Computed values

crystal & symmetry & case & method & remark & result \\
\hline
CeCs$_3$F$_7$ & Cm & - & HSE & - & calculated minimum direct energy gap 5.14 eV; calculated E$_g$^SOC 4.97 eV; calculated minimum direct band gap with spin-orbit coupling 4.97 eV \\
FeIr & C2/m & 193Ir Mössbauer parameters & r²SCAN & - & Ir isomer shift δ (vs. Ir metal) 0.66 mm/s \\
Cs2OSeCl4 & Cmcm & - & r2SCAN+rVV10 & - & formation enthalpy -1.52 eV atom⁻¹ \\
Cs$_3$Ho$_2$PmS$_6$ & C2/m & - & r2SCAN+rVV10 & 4f levels left out & energy above the convex hull 5 meV per atom; theoretical density 5.10 g cm⁻³ \\